Calculated properties

| Formula | System | Functional | Remark | Core-level C 1s binding-energy shift (relative to C bonded to O and Co in gaseous CoCp(CO)2) [eV] |
|---|---|---|---|---|
| dehydrated amorphous SiO2 surface exposing strained silicon atoms and bearing 1.4 free OH groups per square nanometer | C atom (in C7H5CoO2; bonded to O and Co) of reacted CoCp(CO)2 (inserted into a surface Si-O bond), coverage 0.69 × 10¹⁴ cm⁻² | HSE06 ΔSCF on r²SCAN+rVV10 geometries | not checked against measurements; one small patch, and a learned potential made the glass; the surface is metastable, as it has a lower form; other products may be lower; less sure, as electrons probably drifted into a level that the hole pulls down | 0.73 |